DFT results

[r2SCAN with a full core hole] amorphous InGaZnO4 of low density (5.53 g/cm³), O atom (neighbours Ga at 1.89 Å (which has 5 O), Zn at 1.93 Å (4 O), Zn at 1.95 Å (4 O), Zn at 2.20 Å (5 O)), defect-free, quenched sample 3, 1 eV broadening, energy scale calibrated to ZnO's measured peak (remark: such values missed their lab check; a learned potential made the glass): X-ray absorption onset E_onset at the O K edge (0.25 Mb criterion) = 532.74 eV, centroid energy of the O K-edge absorption spectrum between 528 and 548 eV = 538.90 eV, photon energy of the 1st of 4 absorption maxima at the oxygen K edge = 534.6 eV, O K-edge NEXAFS peak energy (2nd peak out of 4) = 539.0 eV, O K-edge XANES peak position (peak 3 of 4) = 542.0 eV, O K-edge XAS peak position (4th of 4 peaks) = 545.5 eV